Computed values

HfTiO₄ (hafnium titanium oxide) [P-42₁m] was studied in DFT-r2SCAN, where its average volume per atom equals 11.4 A^3/atom.
NiSe2 [C2/m] (+3.6% biaxial strain in the (001) plane) was studied in HSE12, where its DOS within ~0.2 eV of E_F equals 0.284 states/eV per atom.
HfZr3O8 [C2/m] (on the lattice of HfTi3O8) was studied in DFT-PBEsol (remark: doubtful: a control may not isolate what it is meant to, or may not be quite as described), where its CBM effective mass equals 0.64 m_e.
Within DFT-HSE06, intermetallic Fe₇Ir [P4/mmm] is found to have an enthalpy of formation of -0.15 eV/atom.
Within PET-OMat-S (machine-learned potential), MgZn₄S₄Te [Imm2] is found to have a bulk modulus B of 59 GPa.
Within DFT (LDA), CsRhSe₂ (cesium rhodium selenide) [R-3m] (remark: without LO-TO splitting) is found to have a highest optical phonon frequency at Γ of 238 1/cm.
Within PBEsol+DMFT, SrMnTeO₆ [P312] is found to have a maximum long-time d-shell magnetic moment in the paramagnetic phase of 2.965 Bohr magnetons and a largest unscreened (instantaneous) d-shell local moment of 3.165 Bohr magnetons.
Within DFT-HSE06, intermetallic Pd₂AuAgSn₄ [P-3m1] (uniaxial [0001] strain of +0.5%) is found to have a theoretical energy gap of 0.00 eV.